single W atom adsorbed on the Rh(111) surface at a biaxial tensile strain of 1.5% by PBEsol → distance to the closest Rh atom at the transition state for the easiest surface hop 2.23 Å, height h at the TS of the most favorable hop, above the top atom of the clean surface 1.56 Å, Bader charge in the transition state (TS) of the easiest hop 0.73 e, Hirshfeld spin moment (absolute value) of the diffusing adatom at the top of the lowest hopping barrier 0.00 Bohr magnetons